crystal & functional & remark & result & measured \\
\hline
GaSb/In₀.₅₆₂₅Al₀.₄₃₇₅As₀.₇₅Sb₀.₂₅ heterostructure on GaSb(001) & HSE06 + spin-orbit coupling & - & conduction-band offset (In₀.₅₆₂₅Al₀.₄₃₇₅As₀.₇₅Sb₀.₂₅ minus GaSb) -0.323 eV; valence-band offset (GaSb minus In₀.₅₆₂₅Al₀.₄₃₇₅As₀.₇₅Sb₀.₂₅) 0.549 eV; calculated bandgap of GaSb 0.589 eV; calculated bandgap of In₀.₅₆₂₅Al₀.₄₃₇₅As₀.₇₅Sb₀.₂₅ 0.816 eV & - \\
GaAs/In₀.₃₇₅Al₀.₆₂₅As₀.₁₈₇₅P₀.₈₁₂₅ heterostructure on GaAs(110) & HSE06 + spin-orbit coupling & - & conduction-band offset (In₀.₃₇₅Al₀.₆₂₅As₀.₁₈₇₅P₀.₈₁₂₅ minus GaAs) 0.107 eV; valence-band offset (GaAs minus In₀.₃₇₅Al₀.₆₂₅As₀.₁₈₇₅P₀.₈₁₂₅) 0.672 eV; calculated bandgap of GaAs 1.30 eV; calculated bandgap of In₀.₃₇₅Al₀.₆₂₅As₀.₁₈₇₅P₀.₈₁₂₅ 2.08 eV & - \\
GaSb/AlSb heterostructure on AlSb(001) & HSE06 + spin-orbit coupling & - & conduction-band offset (AlSb minus GaSb) 0.564 eV; valence-band offset (GaSb minus AlSb) 0.513 eV; calculated bandgap of GaSb 0.466 eV; calculated bandgap of AlSb 1.54 eV & the interface of GaSb with AlSb: conduction band offset = 0.5 eV (in size, superlattice, photoemission), valence band offset = 0.39 eV (in size, (100) face, AlSb on GaSb(100), photoemission) \\
In0.375Al0.25Ga0.375As0.375Sb0.625/In0.4375Al0.375Ga0.1875As0.75Sb0.25 on GaAs0.375Sb0.625(001) & HSE06 + spin-orbit coupling & - & conduction-band offset (In₀.₄₃₇₅Al₀.₃₇₅Ga₀.₁₈₇₅As₀.₇₅Sb₀.₂₅ minus In₀.₃₇₅Al₀.₂₅Ga₀.₃₇₅As₀.₃₇₅Sb₀.₆₂₅) -0.216 eV; valence-band offset (In₀.₃₇₅Al₀.₂₅Ga₀.₃₇₅As₀.₃₇₅Sb₀.₆₂₅ minus In₀.₄₃₇₅Al₀.₃₇₅Ga₀.₁₈₇₅As₀.₇₅Sb₀.₂₅) 0.367 eV; calculated bandgap of In₀.₃₇₅Al₀.₂₅Ga₀.₃₇₅As₀.₃₇₅Sb₀.₆₂₅ 0.740 eV; calculated bandgap of In₀.₄₃₇₅Al₀.₃₇₅Ga₀.₁₈₇₅As₀.₇₅Sb₀.₂₅ 0.891 eV & - \\
Al₀.₉₃₇₅Ga₀.₀₆₂₅As₀.₃₁₂₅P₀.₆₈₇₅/AlP heterostructure on Al₀.₉₃₇₅Ga₀.₀₆₂₅As₀.₃₁₂₅P₀.₆₈₇₅(001) & HSE06 + spin-orbit coupling & - & conduction-band offset (AlP minus Al₀.₉₃₇₅Ga₀.₀₆₂₅As₀.₃₁₂₅P₀.₆₈₇₅) -0.170 eV; valence-band offset (Al₀.₉₃₇₅Ga₀.₀₆₂₅As₀.₃₁₂₅P₀.₆₈₇₅ minus AlP) 0.204 eV; calculated bandgap of Al₀.₉₃₇₅Ga₀.₀₆₂₅As₀.₃₁₂₅P₀.₆₈₇₅ 2.10 eV; calculated bandgap of AlP 2.13 eV & - \\
Al₀.₆₈₇₅In₀.₃₁₂₅P/Al₀.₈₁₂₅Ga₀.₁₈₇₅As₀.₂₅P₀.₇₅ heterostructure on Al₀.₇₅Ga₀.₂₅As(110) & HSE06 + spin-orbit coupling & - & conduction-band offset (Al0.8125Ga0.1875As0.25P0.75 minus Al0.6875In0.3125P) -0.0516 eV; valence-band offset (Al0.6875In0.3125P minus Al0.8125Ga0.1875As0.25P0.75) -0.134 eV; calculated bandgap of Al0.6875In0.3125P 2.16 eV; calculated bandgap of Al₀.₈₁₂₅Ga₀.₁₈₇₅As₀.₂₅P₀.₇₅ 1.98 eV & - \\
In₀.₄₃₇₅Al₀.₅₆₂₅As₀.₄₃₇₅Sb₀.₅₆₂₅/GaSb heterostructure on GaSb(001) & HSE06 + spin-orbit coupling & - & conduction-band offset (GaSb minus In₀.₄₃₇₅Al₀.₅₆₂₅As₀.₄₃₇₅Sb₀.₅₆₂₅) -0.0357 eV; valence-band offset (In₀.₄₃₇₅Al₀.₅₆₂₅As₀.₄₃₇₅Sb₀.₅₆₂₅ minus GaSb) -0.483 eV; calculated bandgap of In₀.₄₃₇₅Al₀.₅₆₂₅As₀.₄₃₇₅Sb₀.₅₆₂₅ 1.11 eV; calculated bandgap of GaSb 0.589 eV & - \\
Ga₀.₈₇₅In₀.₁₂₅As/In₀.₅Al₀.₄₃₇₅Ga₀.₀₆₂₅As heterostructure on In₀.₃₇₅Al₀.₆₂₅As(001) & HSE06 + spin-orbit coupling & - & conduction-band offset (In0.5Al0.4375Ga0.0625As minus Ga0.875In0.125As) 0.263 eV; valence-band offset (Ga0.875In0.125As minus In0.5Al0.4375Ga0.0625As) 0.300 eV; calculated bandgap of Ga0.875In0.125As 0.777 eV; calculated bandgap of In₀.₅Al₀.₄₃₇₅Ga₀.₀₆₂₅As 1.34 eV & - \\
In₀.₇₅Al₀.₂₅As₀.₃₁₂₅P₀.₁₂₅Sb₀.₅₆₂₅/Mg₀.₆₈₇₅Hg₀.₃₁₂₅Te heterostructure on MgSe₀.₁₈₇₅Te₀.₈₁₂₅(110) & HSE06 + spin-orbit coupling & this method failed a lab check: barrier for electrons & conduction-band offset (Mg0.6875Hg0.3125Te minus In0.75Al0.25As0.3125P0.125Sb0.5625) 0.737 eV & - \\
Ge/Ge₀.₇₅Si₀.₂₅ heterostructure on Ge₀.₉₀₆₂₅Sn₀.₀₉₃₇₅(110) & HSE06 + spin-orbit coupling & - & conduction-band offset (Ge0.75Si0.25 minus Ge) -0.0264 eV; valence-band offset (Ge minus Ge0.75Si0.25) 0.141 eV; calculated bandgap of Ge 0.442 eV; calculated bandgap of Ge0.75Si0.25 0.557 eV & - \\
GaP₀.₅As₀.₅/MgS heterostructure on Ge(110) & HSE06 + spin-orbit coupling & this method failed a lab check: barrier for electrons & conduction-band offset (MgS minus GaP0.5As0.5) 0.378 eV & - \\
In0.5Al0.5As0.875P0.125/In0.0625Ga0.9375As on In0.9375Ga0.0625P(001) & HSE06 + spin-orbit coupling & - & conduction-band offset (In₀.₀₆₂₅Ga₀.₉₃₇₅As minus In₀.₅Al₀.₅As₀.₈₇₅P₀.₁₂₅) -0.373 eV; valence-band offset (In₀.₅Al₀.₅As₀.₈₇₅P₀.₁₂₅ minus In₀.₀₆₂₅Ga₀.₉₃₇₅As) -0.467 eV; calculated bandgap of In₀.₅Al₀.₅As₀.₈₇₅P₀.₁₂₅ 1.55 eV; calculated bandgap of In₀.₀₆₂₅Ga₀.₉₃₇₅As 0.715 eV & - \\
MgTe/CdTe₀.₈₇₅Se₀.₁₂₅ heterostructure on CdTe(110) & HSE06 + spin-orbit coupling & - & conduction-band offset (CdTe0.875Se0.125 minus MgTe) -1.14 eV; valence-band offset (MgTe minus CdTe0.875Se0.125) -0.634 eV; calculated bandgap of MgTe 2.89 eV; calculated bandgap of CdTe0.875Se0.125 1.12 eV & - \\
Ga₀.₈₁₂₅Al₀.₁₈₇₅N/Ga₀.₉₃₇₅Al₀.₀₆₂₅N heterostructure on GaN(0001) & HSE06 + spin-orbit coupling & - & conduction-band offset (Ga0.9375Al0.0625N minus Ga0.8125Al0.1875N) -0.131 eV; calculated bandgap of Ga0.8125Al0.1875N 3.57 eV; calculated bandgap of Ga0.9375Al0.0625N 3.35 eV & - \\
InP/InSb₀.₂₅P₀.₇₅ heterostructure on InP(001) & HSE06 + spin-orbit coupling & - & conduction-band offset (InSb0.25P0.75 minus InP) -0.0571 eV; valence-band offset (InP minus InSb0.25P0.75) -0.618 eV; calculated bandgap of InP 1.38 eV; calculated bandgap of InSb0.25P0.75 0.709 eV & - \\
Ga₀.₅₆₂₅In₀.₄₃₇₅Sb/Al₀.₈₇₅In₀.₁₂₅Sb heterostructure on GaSb(001) & HSE06 + spin-orbit coupling & - & conduction-band offset (Al0.875In0.125Sb minus Ga0.5625In0.4375Sb) 0.562 eV; valence-band offset (Ga0.5625In0.4375Sb minus Al0.875In0.125Sb) 0.463 eV; calculated bandgap of Ga0.5625In0.4375Sb 0.326 eV; calculated bandgap of Al0.875In0.125Sb 1.35 eV & - \\